Calculated properties

Crystal & Symmetry & Theory & Result \\
\hline
NaMgIn2Cl5 & Cmc21 & r²SCAN+rVV10 & average Bader charge of Na 0.88 e; average Bader charge of Mg 1.74 e; average Bader charge of In 0.76 e; average Bader charge of Cl -0.83 e \\
PaLa$_{2}$K$_{2}$S$_{6}$ & No. 12 & r²SCAN+rVV10 & average Bader charge of K 0.82 e; average Bader charge of La 1.92 e; average Bader charge of Pa 2.24 e; average Bader charge of S -1.29 e \\
Ag$_{4}$O$_{3}$ & No. 15 & r2SCAN meta-GGA & average Bader charge of Ag 0.71 e; average Bader charge of O -0.95 e \\
CrCa$_{5}$N$_{5}$ & No. 12 & r2SCAN meta-GGA & average Bader charge of Ca 1.42 e; average Bader charge of Cr 1.71 e; average Bader charge of N -1.68 e \\
ScY$_{2}$CaS$_{4}$ & No. 10 & r2SCAN meta-GGA & average Bader charge of Ca 1.41 e; average Bader charge of Y 1.76 e; average Bader charge of Sc 1.64 e; average Bader charge of S -1.64 e \\
SnAuAg$_{2}$Se$_{4}$ & No. 121 & r²SCAN+rVV10 & average Bader charge of Ag 0.33 e; average Bader charge of Au 0.08 e; average Bader charge of Sn 1.22 e; average Bader charge of Se -0.49 e \\
Au$_{3}$Rb$_{8}$OBr$_{3}$ & No. 166 & r²SCAN+rVV10 & average Bader charge of Rb 0.80 e; average Bader charge of Au -0.80 e; average Bader charge of O -1.48 e; average Bader charge of Br -0.84 e \\
InCoLa & No. 12 & r2SCAN meta-GGA & average Bader charge of La 1.20 e; average Bader charge of Co -0.70 e; average Bader charge of In -0.50 e \\
RbV$_{2}$P$_{3}$O$_{12}$ & No. 5 & r²SCAN+U & average Bader charge of Rb 0.90 e; average Bader charge of V 2.36 e; average Bader charge of P 3.90 e; average Bader charge of O -1.44 e \\
tetragonal dysprosium palladium silicide DyPd2Si2 & No. 139 & r2SCAN meta-GGA & average Bader charge of Dy 1.68 e; average Bader charge of Pd -0.83 e; average Bader charge of Si -0.01 e \\
Pt$_{6}$ZrSc$_{5}$ & No. 71 & r2SCAN meta-GGA & average Bader charge of Sc 1.68 e; average Bader charge of Zr 1.82 e; average Bader charge of Pt -1.71 e \\
SnSe & I4mm & r²SCAN+rVV10 & average Bader charge of Sn 0.91 e; average Bader charge of Se -0.91 e \\